Simulation summary

Q: What does r²SCAN give for the (111) surface of Fe2VSi (Fm-3m) (ending in V over Fe and, on the other side, ending in Fe over Si)?
A: The average surface energy is 2.70 J/m² and the mean direction-averaged surface stress (tensile positive) is 1.5 N/m.